Calculated properties

| Crystal | System | Method | Remark | Result |
|---|---|---|---|---|
| CH2NH adsorbate on the Si/Ti-terminated Ti5Si3(0001) facet | - | optB88-vdW//rev-vdW-DF2 | the same calculation in rev-vdW-DF2 missed its lab check; the program warned about an electronic state | Ead (negative = bound) -2.73 eV; ΔEf (vs. CH4(g), NH3(g), H2(g)) -0.39 eV |
| Ge(001)-(2×1), bare except at the reaction site | reaction Cl* + H* → HCl(g) (recombinative desorption) at the two atoms of one dimer (Ge-Cl and Sn-H), 2.56 nm² surface cell | RPBE//r²SCAN+rVV10 | not checked against measurements | reaction energy ΔEr to the isolated products 0.91 eV; ΔE_rxn (adsorbed products, before desorption) 0.96 eV; energy needed to release the adsorbed product into the gas phase -0.05 eV |
| clean monoclinic HfO2(-111) surface | ligand transfer O* + CF4 → O-CF3* + F*, which hands F to a top Hf atom (originally bonded to 6 O), 1.31 nm² surface cell | r²SCAN+rVV10 | - | Bader charge of the reacting Hf atom at the transition state 2.76 e; Bader charge of the reacting O atom at the transition state -1.16 e; Bader charge of the reacting C atom at the transition state 2.39 e; Bader charge of the reacting F atom at the transition state -0.63 e |
| rearranged model of OH-containing a-SiO2 with HCl adsorbed at an areal density of 5.5 nm⁻² | removal of one surface atom as H2O(g), 1.45 nm² surface cell | r²SCAN+rVV10 | not checked against measurements; a rebuilt layer, which a real surface needn't reach; an upper bound; one patch of a glass that a learned potential made | energy of removal at the most favourable site found, using surface ligands where any are needed 0.89 eV |